| Compound | Symmetry | Case | Theory | Remark | Highest optical phonon frequency at Γ [cm⁻¹] |
|---|---|---|---|---|---|
| hexagonal Ca3Ta2O3Te4 | P6_3, hexagonal | - | SevenNet-l3i5 (machine-learned potential) | without LO-TO splitting | 711 |
| monoclinic C14H8S6 | P2_1/c, monoclinic | 3 GPa | PET-OMat-S+D3(BJ) (machine-learned potential) | without LO-TO splitting | 3224 |
| rhombohedral TiSnZrS3Se3 | R3, rhombohedral | - | SevenNet-l3i5+D3(BJ) (machine-learned potential) | without LO-TO splitting | 315 |
| tetragonal Y4AlS3 | I4/mmm, tetragonal | - | HSE06 | without LO-TO splitting | 336 |
| Au5In | P4/mmm | - | AM05 | without LO-TO splitting | 148 |
| monoclinic C6ClI2N3O6 | C2, monoclinic | - | SevenNet-0+D3(BJ) (machine-learned potential) | without LO-TO splitting | 1586 |
| orthorhombic TiTaRe3 | Fmm2, orthorhombic | - | MACE-MPA-0 (machine-learned potential) | without LO-TO splitting | 256 |
| monoclinic C4H3BrN2 | P2_1/c, monoclinic | 2 GPa | HSE06+D3(BJ) | without LO-TO splitting | 3216 |
| USbAs | P4/nmm | - | PBEsol | without LO-TO splitting | 181 |
| Sn3Ge3Si2 | R3m | - | PET-OMat-S (machine-learned potential) | without LO-TO splitting | 330 |
| CsRbOsCl4Br2 | I-4m2 | - | PET-OMat-S (machine-learned potential) | without LO-TO splitting | 315 |
| Y4OTe5 | C2/m | - | r2SCAN | doubtful: it relaxed to a cell whose proportions differ from the given one's by over 8%; without LO-TO splitting | 703 |